Simulation summary

Al at the Hf position (AlHf) in Hf3TiO8 (P-1) (site 2i at 0.22 0.29 0.48) was studied in HSE06, where its (+/-) transition level above the valence band equals 1.34 eV and its (+/-) transition level below the conduction band equals 3.34 eV. Within r2SCAN on a learned potential's paths, Be_{i} diffusion in wurtzite beryllium oxide (ion charge: 2, path: the easiest that leads in all three directions) is found to have an activation energy for migration in all three dimensions of 0.35 eV. Within HSE06, the (10-11) surface of Na2Mn3Cl8 (R-3m) (terminated by half a plane of Cl over Mn, from the bulk band edges) is found to have an ionization energy of 7.71 eV. Within r2SCAN+rVV10 with HSE06 band edges, antisite Te on the Cd sublattice (TeCd) in HgCdTe2 (Pmn21) is found to have a number of unpaired electrons in the +2 charge state of 0.00, a number of unpaired electrons in the +1 charge state of 1 and a number of unpaired electrons in the 0 charge state of 0.00. Within r²SCAN, the (110) surface of GdMoO4Cl (C2/m) (terminated by Cl over O) is found to have an outward displacement of the outermost Cl atoms relative to the slab centre of 0.55 Å. Within r²SCAN, a neutral Al vacancy in AlSiP3 (Pnma) (Al-rich) is found to have an energy of formation with atoms fixed at their unrelaxed positions of 3.94 eV. N at the O position (NO) in diopside (calcium magnesium metasilicate) (C2/c) (site 8f at 0.15 0.02 0.0) was studied in r2SCAN with HSE06 band edges, where its emission bandwidth at 300 K for electron capture by a center of charge 0 equals 0.84 eV. Within PBE0, a Si vacancy adjacent to S at the O position (VSi–SO) in α-quartz silica (remark: S_O–v_Si(-4) may not be converged; v_Si(-4) may not be converged) is found to have a binding energy of the complex for S_{O}× + V_{Si}′′′′ ⇌ (S_{O}-V_{Si})′′′′ (> 0 is attractive) of 1.40 eV.